Calculated properties

Calculations on the reaction Si-C + H2O → Si-OH + H-C of one molecule with one Si-C bond in amorphous SiOC (9 at.% C, no H, modeled as Si42C10O64) (attack at Si bearing 2 O and 2 C, at one 2.05 Å bond selected for a low-energy TS, leaving C attached to 4 Si with its other bonds at 100°, 101° and 113° to this one) with r2SCAN+rVV10 (remark: this method missed its lab check on reaction energies; the glass is a bond-switching model) yield a ΔE_rxn (vs. free molecule + empty glass, negative = favourable) of -1.10 eV. With RPBE//rev-vdW-DF2, we obtain for CC(O)CC(CF2)O(a) → CCCC(CF2)O(a) + O(a) on the Al-terminated (001) face of θ-CuAl2 (remark: not checked against measurements; the surface itself rearranges) an energy of reaction with all species adsorbed separately of -1.70 eV. Calculations on Cl(O) in wurtzite beryllia with hybrid DFT (HSE06) yield a Cl–Be nearest-neighbour bond length for charge -1 of 1.95 Å and a Cl displacement from the ideal lattice site, charge state -1 of 0.04 Å. With HISS, we obtain for B(i) in diamond cubic silicon (total spin moment of 1 μB in the 0 charge state and 0 μB in the -1 charge state) (remark: one charge is never the lowest (negative U); such values missed their lab check) a photoluminescence linewidth at 0 K for recombination of a valence-band hole with the defect in charge state -1 of 0.16 eV. Calculations on self-trapped holes (a peroxide at charge +2) in amorphous InGaZnO4 (cooled at 3 K/ps) (on atoms within a few Å of an O site at the top of the valence band, originally bonded to Ga at 1.82 Å, Zn at 1.98 Å, Zn at 2.02 Å, Zn at 2.11 Å) with DD-PBE0 (remark: a learned potential made the glass; not checked against measurements, and a related check on crystals missed; one site in one model) yield an E_c − ε(2+/0) of 2.06 eV and an ε(2+/0) − E_v of 1.45 eV. With ωB97M-V without VV10//ωB97X-D3(BJ), we obtain for gaseous Si(NMe2) (name: (dimethylamido)silicon) a dipole moment of 2.17 D. With ωB97X-D3(BJ), we obtain for gaseous GeH2F (name: fluorogermyl radical) a Hirshfeld charge q(Ge) of 0.34 e, a Hirshfeld charge per H atom of -0.04 e, a Hirshfeld charge q(F) of -0.25 e, a Hirshfeld spin on Ge of 0.77, a Hirshfeld spin population per H atom of 0.08 and a Hirshfeld spin on F of 0.07. With CCSD(T) with measured sublimation enthalpies and rev-vdW-DF2's formation energy of the solid, we obtain for the reaction Mo(N(CH3)2)4(g) + 2 SiH3CH3(g) → MoSi2(s) + 2 HN(CH3)2(g) + 2 CH3NCH2(g) + 2 H2(g) + 2 CH4(g) a reaction enthalpy at 298 K of -2.44 eV. Calculations on β-Si3N4(0001) with 6.0 NH2 and 6.0 NH per nm², after adsorbing 1.3 HF per nm² (1.50 nm² cell) with r2SCAN+rVV10 yield an average Bader charge before modification on lifted surface N bonded to 1 added H of -1.57 e and a mean Bader charge of lifted surface N bonded to 1 H from the added atoms, after modification of -1.10 e. With r2SCAN+rVV10, we obtain for a C atom (bonded to H and 2 C; one of 3 alike) of intact adsorbed pyridine on SiO2 (amorphous, dried, strained and exposed Si, free OH: 1.4/nm²) (at a coverage of 0.69/nm²) (remark: one small patch, and a learned potential made the glass; the surface is metastable, as it has a lower form) a bond length d(C-H) of 1.08 Å, a minimum C–C bond length of 1.38 Å, a length of the longest carbon–carbon bond of 1.39 Å and a height along the surface normal, measured from the adsorbate-free slab's topmost heavy atom of 2.0 Å. Calculations on clean AlN(10-10) with adsorbed SiH2Cl2 (intact molecule, surface coverage 1.08 nm^-2) with r2SCAN+rVV10 (remark: at best metastable, as a reacted form is lower in r2SCAN+rVV10) yield a shortest interfacial Cl-Al bond, adsorbate Cl to substrate Al of 2.60 Å, a largest Δd(Si-Cl) on adsorption of 0.037 Å and a largest Δd(Si-H) on adsorption of -0.013 Å. Calculations on the gas-phase reaction Se(NHtBu)2 → Se(NH2)(NHtBu) + Me2C=CH2 with ωB97M-V//PBE0-D3(BJ) (remark: not checked against measurements) yield a H_TS − H_reactants at 298 K, single step of 288.8 kJ/mol, a single-step barrier height in Gibbs free energy at 298 K and 1 bar of 287 kJ/mol, a single-step barrier height in Gibbs free energy at 500 K and 1 bar of 286 kJ/mol and a single-step barrier height in Gibbs free energy at 700 K and 1 bar of 284 kJ/mol. With rev-vdW-DF2, we obtain for the reaction Mo((CH3)3CN)2(N(CH3)2)(NH2)* → Mo((CH3)3CN)2(N(CH3)2)* + NH2* on Mo/N-terminated β-Mo2N(001) (remark: this method missed its lab check; the program warned about an electronic state) an E_a from the adsorbed reactant of 1.01 eV. Calculations on the reaction HfI4 → HfI3* + I* at a full inhibitor layer of pyridine (bound by pyridine → pyridine*; 2.5 per nm²), less one molecule per cell, on Ru (0001), bare (lateral cell area: 1.57 nm²) with rev-vdW-DF2//r2SCAN+rVV10 (remark: not checked against measurements; other bonds change too; the inhibitors move aside, over an unknown barrier) yield an apparent activation energy relative to the separated reactants of -3.33 eV, an activation barrier from the adsorbed state of 0.18 eV, a ΔE‡ shift of the TS level by the inhibitor (inhibited − uninhibited, best site on each) of 1.60 eV and an energy change of reaction from isolated reactants to adsorbed products of -3.41 eV. Calculations on an O atom (bonded to 1 In, 1 Ga and 1 Zn; 3.27 Å from the defect) at interstitial H (charge -1; as H on metal; nearest metals Zn at 1.6 Å, Ga at 1.8 Å, In at 3.0 Å, In at 3.2 Å and Zn at 3.3 Å) in amorphous multicomponent oxide with In, Ga and Zn cations in a mole ratio of 2:1:1 with HSE06 on r2SCAN geometries (remark: such values missed their lab check; a learned potential made the glass; usually not the lowest form at this charge) yield a nuclear quadrupole coupling constant C_Q of ¹⁷O of 5.01 MHz. Calculations on surface decomposition of Mo(NO)* to Mo* + NO* over Mo(321) with harmonic transition-state theory on rev-vdW-DF2 (remark: this method missed its lab check on barriers) yield a log10 of the reverse rate constant in s⁻¹ at 300 °C, per site at unit coverages of 9.7. Calculations on the reaction [C6H13S]* + MoCl5 → Cl* + [C6H13S]MoCl4 at a full inhibitor layer of hexanethiol (bound by HexSH → C6H13S* + ½ H2; 5.6 per nm²), less one molecule per cell, on clean TiN(100) (1.78 nm² supercell, gas pressure 10 Pa) with transition-state theory on rev-vdW-DF2//r2SCAN+rVV10 (remark: not checked against measurements; from a constrained structure, not a true saddle; the adsorbed precursor is ionized, so this holds only at about one per cell; the products lie above the transition state; with estimated vibrations) yield a log10 of the surface reaction rate constant relative to the adsorbed state, k in s⁻¹, T = 400 °C of 4.3. With DFT (LDA), we obtain for wurtzite AlN alloyed with Zn and Ti at 8.33% and 8.33% of the cation sites, respectively ((0001) thin film under +1% biaxial strain, one quasirandom Al40Zn4Ti4N48 supercell) (remark: not checked against measurements) a static relative permittivity ε_r normal to c at constant strain of 9.30 and a static relative permittivity ε_r along c at constant strain of 12.51. Calculations on a surface Al atom (bonded to 6 Ru and 4 Al, and to Cl of the adsorbate; level with the adsorbate-free surface's top heavy atom) beside reacted AlMe2Cl (split into C2H6Al (on Ru) and Cl (on Al and Ru)) on clean RuAl(110) (at a coverage of 1.00/nm²) with RPBE ΔSCF on r2SCAN+rVV10 geometries (remark: its lab check passed, but had no case like this; other products may be lower) yield a ΔE_B(Al 2p3/2) relative to the substrate line of 0.76 eV. With DFT (PBEsol), we obtain for migration of the Mg(Cu)–V(Cu) pair in fcc copper (path: the lowest for long-range travel) an activation barrier for hopping of 0.83 eV. Calculations on a nearest-neighbor F(N)–O(N) pair in wurtzite gallium(III) nitride in P63mc (lowest formation energy configuration for each q) with hybrid DFT (HSE06) (remark: not checked against measurements) yield a change in defect formation energy at -1.5% volumetric strain under hydrostatic deformation, charge state +1, Fermi level at the VBM of 110 meV, a change in defect formation energy at +1.5% volumetric strain under hydrostatic deformation, charge state +1, Fermi level at the VBM of -113 meV, a change in defect formation energy at -2% biaxial strain in the (001) plane for charge state +1, with the Fermi level at the VBM of 385 meV, a change in defect formation energy at +2% biaxial strain in the (001) plane for charge state +1, with the Fermi level at the VBM of -319 meV, a formation enthalpy change of the defect in charge state +1 with uniaxial loading along [100] to -1% strain, preferred orientation, Fermi energy at the valence-band edge of 86 meV and a formation enthalpy change of the defect in charge state +1 with uniaxial loading along [100] to +1% strain, preferred orientation, Fermi energy at the valence-band edge of -50 meV. With DD-RSH-CAM, we obtain for B(i) in trigonal tellurium in P3121 (remark: an unsure finite-size correction; a lower state may be missing; spin-orbit coupling matters here, and is left out; a charge may not be stable; this method missed its lab check) an ε(+/0) − E_v of 0.19 eV, an E_c − ε(+/0) of 0.25 eV, an ε(0/-) − E_v of 0.34 eV and an E_c − ε(0/-) of 0.11 eV. With PBEsol on rescaled r2SCAN geometries, we obtain for a free-standing (0001) nanofilm (thickness 0.8 nm) of hexagonal molybdenum phosphide in P-6m2 (ordered array of 5.5 oxygen adatoms per nm² on the upper face of 5 atomic layers ending in molybdenum on both sides) (remark: this method missed its lab check on elements' work functions) a WF (avg. of top and bottom faces) of 4.56 eV. Calculations on an O atom (bonded to 3 In and 1 Zn; 3.28 Å from the defect) at an O vacancy holding one H (charge +1; as H on metal; the missing O was bonded to 2 In, 1 Ga and 1 Zn; nearest metals In at 2.1 Å, Ga at 2.1 Å, In at 2.2 Å, Zn at 2.4 Å and Zn at 3.4 Å) in amorphous multicomponent oxide with In, Ga and Zn cations in a mole ratio of 4:1:1 with DFT (r2SCAN) (remark: not checked against measurements; a learned potential made the glass; without the cell's charged background, about 0.2 eV higher per unit of positive charge; with the core hole its sign may differ) yield an initial-state O 1s binding energy relative to the average for oxygen in the defect-free film of 0.65 eV and an O 1s binding energy shift without final-state effects, relative to the same atom in the absence of the defect of 0.05 eV. With r2SCAN-D4//PBE0-D3(BJ), we obtain for the gas-phase reaction TeMe2 + NH3 → TeMe(NH2) + CH4 (remark: not checked against measurements; the barrier from the reactants' complex may be much higher) a single-step enthalpy of the transition state relative to separated reactants at 298 K of 250.7 kJ/mol. With r2SCAN-D4/SMD//B3LYP-D4, we obtain for aqueous Ge-Si scission with HF as the etching species (Ge(OH)3-SiH3 cluster for SiGe) (3 additional explicit water molecules, 1 M etchant, associative mechanism) (remark: this method missed its lab check) a G(reactant complex) − G(separated reactants) at 25 °C of 16.8 kJ/mol, a ΔG for forming the first intermediate, an adduct, from the separate reactants at 25 °C of 31.7 kJ/mol, a free energy of intermediate 2, with the bond cleaved and a new group on the centre, relative to the isolated reactants at 25 °C of 157.1 kJ/mol and a ΔG(separated reactants → product complex) at 25 °C of -8.7 kJ/mol. With r2SCAN+rVV10, we obtain for an isolated slab with 8 metal-atom layers built from bulk ferroelectric Pca21 HfO2 in the (110) orientation (polar c axis, +3% in-plane biaxial strain, unpassivated) (remark: not checked against measurements) a bond length averaged over cation layer 1 as counted from each of the two surfaces of 2.066 Å, a bond length averaged over cation layer 2 as counted from each of the two surfaces of 2.143 Å, a bond length averaged over cation layer 3 as counted from each of the two surfaces of 2.142 Å and a bond length averaged over cation layer 4 as counted from each of the two surfaces of 2.149 Å. Calculations on a nearest-neighbor Ga(Zn)–V(Zn) pair in B4 zinc(II) oxide (charge -1, atom: Ga with 4 O at 1.81 to 1.89 Å, part of the defect) with HSE06 ΔSCF on r2SCAN geometries (remark: such values missed their lab check, which had only other elements) yield a Ga 2p binding energy minus that of gallium substituting for zinc in charge state +1 of -1.02 eV. Calculations on the gas-phase dissociation Ta(OMe)2 → Ta(OMe) + OCH3 with r2SCAN-D4//ωB97X-D3(BJ) (remark: not checked against measurements; a ground state's spin is unsure) yield a bond dissociation energy at 0 K of 5.54 eV. With scalar-relativistic MP2, we obtain for an isolated neutral Mg–Zn atom pair (lowest state found, E(AB) − E(A) − E(B)) (remark: not checked against measurements) a potential energy of interaction with the atoms 1.8 Å apart of 4.184 eV, a potential energy of interaction with the atoms 2 Å apart of 2.275 eV, a potential energy of interaction with the atoms 2.2 Å apart of 1.209 eV, a potential energy of interaction with the atoms 2.4 Å apart of 0.623 eV, a potential energy of interaction with the atoms 2.6 Å apart of 0.304 eV and a potential energy of interaction with the atoms 2.8 Å apart of 0.133 eV. With B2GP-PLYP-D3(BJ)//ωB97X-D3(BJ), we obtain for the gas-phase dissociation SiF3(OSiMe3) → SiF2(OSiMe3) + F (remark: not checked against measurements) a bond dissociation energy at 0 K of 6.99 eV. With r2SCAN + T-matrix and Boltzmann transport, we obtain for Ca on Si's site in zinc-blende GeSi in F-43m (ordered model, charge -2, Ca relaxed off the site, no free-carrier scattering, 1e20 defects/cm³) (remark: this method missed its lab check on dopants that give free carriers; the real, disordered material conducts heat much less well) a phononic thermal conductivity k_ph at 200 K of 43.6 W/m·K, a phononic thermal conductivity k_ph at 400 K of 26.6 W/m·K and a phononic thermal conductivity k_ph at 600 K of 20.6 W/m·K.